- InGaZnO4 quenched into the amorphous state at 270 K ps⁻¹, O atom (bonded to 2 In and 1 Ga at 1.97 to 2.16 Å), pristine structure from quench run 5: r2SCAN with semicore states (remark: such values missed their lab check; a learned potential made the glass) ¹⁷O quadrupole coupling constant (C_Q) 3.29 MHz